DFT results

[r2SCAN] Ag2BiCuAl4O12 (space group Immm, no. 71): D_calc = 6.77 g/cm³, formation energy ΔEcp relative to the most competing phases = 47 meV atom⁻¹, atomization energy per atom = 4.92 eV/atom
[r2SCAN] Zn5B12N2 (space group R-3m): D_calc = 4.36 g/cm³, formation energy ΔEcp relative to the most competing phases = 247 meV atom⁻¹, atomization energy per atom = 4.85 eV/atom, total DOS at the Fermi energy = 0.11 per eV per atom
[r2SCAN] Li2CaMgAl2N4 (space group P-1): D_calc = 2.91 g/cm³, formation energy ΔEcp relative to the most competing phases = 34 meV atom⁻¹, atomization energy per atom = 4.48 eV/atom
[r2SCAN] Fe2VSi (space group P4_2/mmc, no. 131): D_calc = 6.68 g/cm³, formation energy ΔEcp relative to the most competing phases = 36 meV atom⁻¹, atomization energy per atom = 5.00 eV/atom, total DOS at the Fermi energy = 0.61 per eV per atom
[r2SCAN] Mo2OS3 (space group Cm, no. 8): D_calc = 4.71 g/cm³, atomization energy per atom = 5.02 eV/atom
[r2SCAN] Ti4Hg2Zn3 (space group I4/mmm, no. 139): D_calc = 8.65 g/cm³, formation energy ΔEcp relative to the most competing phases = 41 meV atom⁻¹, atomization energy per atom = 2.84 eV/atom, total DOS at the Fermi energy = 0.45 per eV per atom
[r2SCAN] NiPt2Cu (space group R-3m, no. 166): D_calc = 15.74 g/cm³, formation energy ΔEcp relative to the most competing phases = 25 meV atom⁻¹, atomization energy per atom = 5.11 eV/atom, total DOS at the Fermi energy = 0.69 per eV per atom
[r2SCAN] GdGe26Si26N (space group R3m): D_calc = 4.06 g/cm³, formation energy ΔEcp relative to the most competing phases = 104 meV atom⁻¹, atomization energy per atom = 4.25 eV/atom, total DOS at the Fermi energy = 0.04 per eV per atom
[PBEsol] NaScTe (space group I4/mmm, no. 139): D_calc = 4.12 g/cm³, formation energy ΔEcp relative to the most competing phases = 123 meV atom⁻¹, total DOS at the Fermi energy = 0.43 per eV per atom
[r2SCAN] CuBe3 (space group P-4m2, no. 115): D_calc = 4.34 g/cm³, formation energy ΔEcp relative to the most competing phases = -6 meV atom⁻¹, atomization energy per atom = 3.94 eV/atom, total DOS at the Fermi energy = 0.11 per eV per atom
[PBEsol] sodium niobium oxide (space group P-1, no. 2): D_calc = 3.97 g/cm³, formation energy ΔEcp relative to the most competing phases = 53 meV atom⁻¹; vs measured: NaNbO3 (lueshite, Pbcm): density = 4.44 g/cm³
[r2SCAN+rVV10] CsTa8Si2Te8 (space group P422): D_calc = 8.51 g/cm³, formation energy ΔEcp relative to the most competing phases = -26 meV atom⁻¹, atomization energy per atom = 5.77 eV/atom, total DOS at the Fermi energy = 0.13 per eV per atom
[r2SCAN+rVV10] Cu3Te4 (space group P-3m1): D_calc = 6.77 g/cm³, atomization energy per atom = 3.15 eV/atom, total DOS at the Fermi energy = 0.45 per eV per atom
[r2SCAN] NaSr3SiS3 (space group P-1): D_calc = 3.11 g/cm³, formation energy ΔEcp relative to the most competing phases = 46 meV atom⁻¹, atomization energy per atom = 4.32 eV/atom
[r2SCAN+rVV10] orthorhombic Ca3AsN: D_calc = 3.30 g/cm³, formation energy ΔEcp relative to the most competing phases = -139 meV atom⁻¹, atomization energy per atom = 4.24 eV/atom
[r2SCAN+rVV10] Na3AsSe3 (space group P213): D_calc = 3.69 g/cm³, formation energy ΔEcp relative to the most competing phases = -42 meV atom⁻¹, atomization energy per atom = 3.03 eV/atom
[r2SCAN+U] spinel MnRh2O4: D_calc = 6.70 g/cm³, formation energy ΔEcp relative to the most competing phases = -15 meV atom⁻¹
[LDA] Pd3Pt3SiBi2 (space group P-62m, no. 189): D_calc = 14.65 g/cm³, formation energy ΔEcp relative to the most competing phases = 101 meV atom⁻¹, total DOS at the Fermi energy = 0.39 per eV per atom
[r2SCAN] La2BiO2 (space group Cmce, no. 64): D_calc = 7.22 g/cm³, formation energy ΔEcp relative to the most competing phases = -107 meV atom⁻¹, atomization energy per atom = 6.10 eV/atom
[r2SCAN+rVV10] AlGeSe (space group R-3m, no. 166): D_calc = 4.08 g/cm³, formation energy ΔEcp relative to the most competing phases = 12 meV atom⁻¹, atomization energy per atom = 4.08 eV/atom
[r2SCAN] Gd12Al16Si3O48 (space group R3, no. 146): D_calc = 5.93 g/cm³, formation energy ΔEcp relative to the most competing phases = 31 meV atom⁻¹, atomization energy per atom = 6.71 eV/atom
[r2SCAN+rVV10] CsHf2Zr2N5 (space group P6_3/mmc, no. 194): D_calc = 8.83 g/cm³, formation energy ΔEcp relative to the most competing phases = 107 meV atom⁻¹, atomization energy per atom = 6.66 eV/atom, total DOS at the Fermi energy = 0.15 per eV per atom
[r2SCAN] Ca3GaN3 (space group P63/m): D_calc = 3.44 g/cm³, formation energy ΔEcp relative to the most competing phases = -8 meV atom⁻¹, atomization energy per atom = 4.31 eV/atom
[r2SCAN] Ag2HgSiO4 (space group I-4, no. 82): D_calc = 7.26 g/cm³, formation energy ΔEcp relative to the most competing phases = 83 meV atom⁻¹, atomization energy per atom = 3.98 eV/atom